DFT results

r2SCAN+SOC gives GeIrRu (space group P-62m, #189) a DOS near E_F (about ±0.2 eV) of 1.001 states/eV per atom.
mBEEF gives Ba2InSr (space group P4/mmm, #123) a DOS near E_F (about ±0.2 eV) of 0.769 states/eV per atom and an average electron speed at the Fermi level of 3.095 10⁵ m/s.
r²SCAN predicts that W2Zr3 (space group I4/mmm, #139) (lattice parameters set to Ta3W2 values) has a DOS near E_F (about ±0.2 eV) of 1.345 states/eV per atom.
GGA-PBEsol predicts that LaCuZnGa2 (space group I-4m2) has a DOS near E_F (about ±0.2 eV) of 0.394 states/eV per atom, a G_Hill of 47.14 GPa, a Hill-averaged Young's modulus of 120.4 GPa, an elastic constant C11 of 164.1 GPa, an elastic constant C12 of 38.40 GPa and an elastic constant C13 of 68.88 GPa.
vdW-DF predicts that La3CuN3 (space group P4/mmm) has a DOS near E_F (about ±0.2 eV) of 0.265 states/eV per atom.
HSE gives MgYPtGe2 (space group I-4m2) a DOS near E_F (about ±0.2 eV) of 0.170 states/eV per atom, a G_Hill of 57.60 GPa, a Hill-averaged Young's modulus of 146.3 GPa, an elastic constant C11 of 168.6 GPa, an elastic constant C12 of 67.13 GPa and an elastic constant C13 of 73.18 GPa.
HSE predicts that FeGaMnPt (space group F-43m, #216) (lattice parameters set to MnFeNiGa values) has a DOS near E_F (about ±0.2 eV) of 0.897 states/eV per atom, a spin polarization near E_F of -71.26 % and a maximum site-projected spin moment of 3.893 Bohr magnetons.
r²SCAN predicts that CoInMg2Zn2 (space group C2/m, #12) has a DOS near E_F (about ±0.2 eV) of 0.457 states/eV per atom.